Computed values

formula, symmetry, functional, mean imaginary part of the interband dielectric function from 800 to 2500 nm
Ba₃Ge₂Te₆, #139, r2SCAN+rVV10, 3.9
Ba2Pd3InSb4, P-4m2, r2SCAN+rVV10, 26
NbNiB₃, #63, r2SCAN meta-GGA, 41
BaIn2Ge, Cmcm, r2SCAN meta-GGA, 26
Ba₂PtZn₃Ge₄, #115, r2SCAN meta-GGA, 37
Cu₂Au₃Ga, #65, r2SCAN meta-GGA, 22
Nb₂VRu₅, #55, r2SCAN meta-GGA, 46
TaNiRhPd, Pmmm, r2SCAN meta-GGA, 24
LaPt₅Si₃, #63, r2SCAN meta-GGA, 28
Zr₂PdC, #63, r2SCAN meta-GGA, 32
YZr₂Cu₄Si₄, #71, r2SCAN meta-GGA, 22
Ni₂MnGe, #63, r2SCAN meta-GGA, 28
Nb2W3B2, C2/m, r2SCAN meta-GGA, 45
Zr₂TaAl, #47, r2SCAN meta-GGA, 31
Re₆IrPd, #187, r2SCAN meta-GGA, 44
Ta₃Mo₂Ir, #65, r2SCAN meta-GGA, 41
La₅IrS₄, #139, r2SCAN+rVV10, 19
Mo2RhPt6, C2/m, r2SCAN meta-GGA, 71
Mn3AlC2, P63/mmc, r2SCAN meta-GGA, 23
Zr5Ni4P4, I4/m, r2SCAN meta-GGA, 34
Y₂Pt₄InGe₃, #115, r2SCAN meta-GGA, 24
Sc₆GeAs₅, #12, r2SCAN meta-GGA, 18
Ti₆Ir₂N, #12, r2SCAN meta-GGA, 36
La₂Ni₄P₃, #119, r2SCAN meta-GGA, 27